First-principles data

Calculations on hexagonal ZrAuAl (P-6m2, #187) with rev-vdW-DF2 yield a density of states within about 0.2 eV of the Fermi level of 0.623 states/eV per atom and a mean Fermi velocity of 4.009 10⁵ m/s.

Calculations on rhombohedral In2Ga3As2Sb3 (R3m, #160) with optB88-vdW (remark: doubtful: it includes the strain energy of another functional's geometry) yield an energy of formation of -0.1 eV/atom.

With r2SCAN, we obtain for cubic RbTaF3 (Pm-3m, #221) ((001)-plane biaxial strain: -2.25%, cell clamped out of plane) a lowest optical phonon at the zone centre (negative if imaginary) of 82.27 cm⁻¹.

Calculations on La2SeF2Cl2 (R-3m) with r2SCAN+D3(BJ) yield a lattice constant a of 4.193 Å, a lattice constant c of 31.16 Å, a density of 4.889 g/cm³, a mean distance to the nearest neighbour of 2.687 Å, a shortest distance from La to its first shell of neighbours of 2.421 Å and a longest distance from La to its first shell of neighbours of 2.421 Å.

Calculations on rhombohedral Ba2CuZn (R3m, #160) with r2SCAN+D3(BJ) yield an energy of formation of -0.1 eV/atom.

With r2SCAN+D3(BJ), we obtain for trigonal Hf2SnS2Se4 (P3m1, #156) (+1.5% (0001) biaxial strain) a lowest optical phonon at the zone centre (negative if imaginary) of 17.22 cm⁻¹.

With PBEsol, we obtain for trigonal RbMgSbCl6 (P312, #149) a static permittivity of 9.

With DD-PBE0, we obtain for orthorhombic YAlO3 a calculated smallest direct gap of 8.230 eV.

With r2SCAN+rVV10, we obtain for MoCo2 (Fd-3m) a density of states within about 0.2 eV of the Fermi level of 0.957 states/eV per atom, a spin polarisation near the Fermi level of -26.01 % and a largest spin moment on one atom of 1.910 μB.

Calculations on hexagonal Ta2TiN3 (P-62c, #190) with r2SCAN yield a density of states within about 0.4 eV of the Fermi level of 0.246 states/eV per atom.

With HSE06, we obtain for trigonal AlSnTe3 (P-31m, #162) (+1% (0001) biaxial strain) a calculated smallest direct gap of 1.266 eV.

Calculations on Sr2SbI (R-3m) with PBEsol yield an elastic Debye temperature of 173.8 K.